First-principles data

Calculations on gaseous [LiI]2 (name: lithium iodide dimer) with ωB97X-D3(BJ) yield a Li-Li internuclear distance of 2.740 angstrom and a shortest lithium–iodine distance of 2.528 angstrom.

With ωB97X-D3(BJ), we obtain for gaseous [(LiI)2]⁺ (doublet, rearranged, cation of: lithium iodide dimer) a Li-Li internuclear distance of 3.729 angstrom and a shortest lithium–iodine distance of 2.614 angstrom.